DFT results

InGaZnO₄ in a low-density amorphous state at 4.75 g/cm³, O atom (bonded to 2 Ga and 1 Zn; to 1 In, 2 Ga and 1 Zn without the defect; 2.93 Å from the defect) at an O vacancy (charge 0; the missing O was bonded to 2 In and 1 Zn; nearest metals In at 2.1 Å, In at 2.2 Å, Zn at 2.5 Å, Zn at 2.8 Å and Zn at 3.6 Å) / HSE06 on r²SCAN geometries (remark: such values missed their lab check; a learned potential made the glass) / ¹⁷O quadrupolar coupling constant C_Q 4.49 MHz
amorphous indium zinc oxide with an atomic In:Zn ratio of 1:5, O atom (bonded to 1 In and 3 Zn at 1.94 to 2.19 Å), quenched structure 2, no defects / r2SCAN (remark: such values missed their lab check; a learned potential made the glass) / ¹⁷O quadrupolar coupling constant C_Q -3.21 MHz / EFG asymmetry parameter η 0.84